hybrid DFT (HSE06) predicts that the Zr–Sn complex (Zr(Hf)–Sn(Hf)) in baddeleyite-type hafnium dioxide (charge -1, spin 1/2, about C1 symmetry, nucleus: O with 1 Zr at 2.02 Å, 1 Hf at 2.10 Å and 1 Sn at 2.10 Å, 2.1 Å from the atom with the most spin) (remark: this charge is never the stable one) has a principal component of A(¹⁷O) with the smallest absolute value of -68.7 MHz, a ¹⁷O HFC principal value Aii (second largest in magnitude) of -69.2 MHz, an oxygen-17 hyperfine interaction tensor eigenvalue farthest from zero of -97.4 MHz and a core-polarization contribution to the ¹⁷O isotropic hyperfine coupling constant of 6.62 MHz.
hybrid DFT (HSE06) gives the vacancy–W complex (V(O)–W(Hf)) in ordered Hf0.5Zr0.5O2 (Pc) (polar orthorhombic phase, Hf and Zr in alternate (001) planes, charge +1, spin 1/2, on the O site with 2 Hf and 2 Zr at a mean 2.19 Å, about C1 symmetry, nucleus: O with 1 W at 2.14 Å, 2 Zr at 2.16 to 2.23 Å, 1 Hf at 2.17 Å and 1 O at 2.45 Å, 2.14 Å from the atom with the most spin) a principal component of A(¹⁷O) with the smallest absolute value of -3.60 MHz, a ¹⁷O HFC principal value Aii (second largest in magnitude) of 4.13 MHz, an oxygen-17 hyperfine interaction tensor eigenvalue farthest from zero of 8.23 MHz and a core-polarization contribution to the ¹⁷O isotropic hyperfine coupling constant of 0.81 MHz.